Formula & Space group & Theory & Result \\
\hline
monoclinic PrRuSi2 & P21/m & r2SCAN & average Bader charge of Pr 1.50 e; average Bader charge of Ru -1.22 e; average Bader charge of Si -0.14 e \\
orthorhombic Sr3In2Sn3 & Cmcm & HSE06 & calculated energy band gap 0.00 eV \\